Task: estimate the HSE06 (partly with r2SCAN force constants) + T-matrix and Boltzmann transport result for cadmium substituting for silicon in 3C-carborundum (-2 charge state, excluding phonon scattering by free carriers) (remark: the same calculation in r2SCAN missed its lab check on dopants that give free carriers; the defect's scattering is probably a little low; may not be converged in the phonon mesh; rough, as it's largely extrapolated to long waves; from a small supercell, whose images affect the defect strongly).
Answer: lattice thermal conductivity at 300 K (1e21 defects/cm³) 68.8 W/(m K)